{"formula": "Y,Ga-codoped m-Hf₀.₅Zr₀.₅O₂ (P21/c), 6.25% Y and 6.25% Ga per cation site, compensating V_O on 3.12% of O sites", "case": "stress-free, one quasi-random Hf14Zr14Y2Ga2O62 cell", "xc": "HSE06 on r2SCAN+rVV10 geometries", "remark": "not checked against measurements", "computed band-gap energy (counting any defect levels) [eV]": 5.50}
{"formula": "anatase-type TiO₂ with Hf occupying 1 of the Ti sites in 8 formula units", "case": "(101) film at +2% biaxial strain, space group P1", "xc": "HSE06 on r2SCAN+rVV10 geometries", "remark": "not checked against measurements", "computed band-gap energy [eV]": 3.74}
{"formula": "Hf₀.₅Zr₀.₅O₂:(La,Ta) in the polar Pca2₁ phase, on 6.25% and 6.25% of cation sites respectively", "case": "stress-free, one quasi-random Hf14Zr14La2Ta2O64 cell, uniform polarization reversal through the tetragonal structure", "xc": "HSE06 on r2SCAN+rVV10 geometries", "computed band-gap energy (at the transition state) [eV]": 5.44}
{"formula": "wurtzite GaN with Y on 33.3% of the cation sites", "case": "(0001) film at 0% biaxial strain, one quasi-random Ga32Y16N48 cell", "xc": "DFT (r2SCAN)", "remark": "the same calculation in HSE06 missed its lab check", "computed band-gap energy (counting any defect levels) [eV]": 2.27}